Calculated properties

formula & space group & method & result \\
\hline
LaRuGe3 & Pm-3n & DFT (r2SCAN) & calculated density 7.87 g/cm³; cohesive energy 4.97 eV per atom; density of states at the Fermi energy 0.573 per eV per atom \\
NiRhSnTe & P21/m & DFT (r2SCAN) & calculated density 9.19 g/cm³; E_compound − E_competing phases 77 meV/atom; cohesive energy 4.22 eV per atom; density of states at the Fermi energy 0.54 per eV per atom \\
Cu2WO4 & P-1 & r2SCAN+U+rVV10 & calculated density 7.31 g/cm³; E_compound − E_competing phases 65 meV/atom \\
KIr2PtGa4 & P4/mmm & DFT (r2SCAN) & calculated density 10.04 g/cm³; E_compound − E_competing phases 168 meV/atom; cohesive energy 4.36 eV per atom; density of states at the Fermi energy 0.43 per eV per atom \\
Mn2RuIr3 & P4/mmm & DFT (r2SCAN) & calculated density 15.89 g/cm³; E_compound − E_competing phases 20 meV/atom; cohesive energy 5.98 eV per atom; density of states at the Fermi energy 0.59 per eV per atom \\
Cu2Al3 & P-3m1 & DFT (r2SCAN) & calculated density 4.75 g/cm³; E_compound − E_competing phases 29 meV/atom; cohesive energy 3.91 eV per atom; density of states at the Fermi energy 0.19 per eV per atom \\
Pb2YSbO6 & C2 & DFT (r2SCAN) & calculated density 8.25 g/cm³ \\
K8Ag8Mg8HfSn7O32 & P1 & r2SCAN+rVV10 & calculated density 5.66 g/cm³; E_compound − E_competing phases 13 meV/atom; cohesive energy 4.60 eV per atom \\